- Al7Te10 (R32, rhombohedral): r2SCAN+rVV10 D_calc 4.45 g/cc, formation energy ΔE_cp relative to the most competing phases -5 meV per atom, cohesion energy 3.54 eV per atom
- InZn3AuPd3 (R3m, rhombohedral): DFT (r2SCAN) D_calc 11.26 g/cc, formation energy ΔE_cp relative to the most competing phases 42 meV per atom, cohesion energy 3.29 eV per atom, Fermi-level density of states 0.31 per eV per atom
- Ba2P (R-3m, rhombohedral): DFT (r2SCAN) D_calc 3.41 g/cc, formation energy ΔE_cp relative to the most competing phases -6 meV per atom, cohesion energy 3.53 eV per atom, Fermi-level density of states 0.29 per eV per atom
- HfVO3 (R-3): DFT (r2SCAN) D_calc 7.86 g/cc, formation energy ΔE_cp relative to the most competing phases 86 meV per atom, cohesion energy 7.01 eV per atom
- Cu2GaS3 (Cc): DFT (r2SCAN) D_calc 4.45 g/cc, formation energy ΔE_cp relative to the most competing phases 12 meV per atom, cohesion energy 3.82 eV per atom, Fermi-level density of states 0.58 per eV per atom
- Ti2MnO6 (Pnnm, orthorhombic): r2SCAN+U D_calc 4.52 g/cc, formation energy ΔE_cp relative to the most competing phases 10 meV per atom
- Pd4CaBaSi4 (P4/mmm, tetragonal): DFT (r2SCAN) D_calc 6.09 g/cc, formation energy ΔE_cp relative to the most competing phases 48 meV per atom, cohesion energy 4.66 eV per atom, Fermi-level density of states 0.48 per eV per atom
- Pt4Ti4Ge3Sb (P-43m, cubic): DFT (r2SCAN) D_calc 9.98 g/cc, formation energy ΔE_cp relative to the most competing phases 54 meV per atom, cohesion energy 5.53 eV per atom, Fermi-level density of states 0.62 per eV per atom
- Zn16Ca7GeSb16 (C2/m, monoclinic): HSEsol D_calc 5.65 g/cc, formation energy ΔE_cp relative to the most competing phases 23 meV per atom
- calcium thioaluminate (Pnma, orthorhombic): DFT (r2SCAN) D_calc 2.45 g/cc, formation energy ΔE_cp relative to the most competing phases 29 meV per atom, cohesion energy 4.62 eV per atom
- Pt5Li14B10C10 (R-3m, rhombohedral): r2SCAN+D4 D_calc 6.09 g/cc, formation energy ΔE_cp relative to the most competing phases 46 meV per atom, Fermi-level density of states 0.11 per eV per atom
- Sr2MnGe3P6O24 (P-1, triclinic): r2SCANh D_calc 3.99 g/cc, formation energy ΔE_cp relative to the most competing phases 27 meV per atom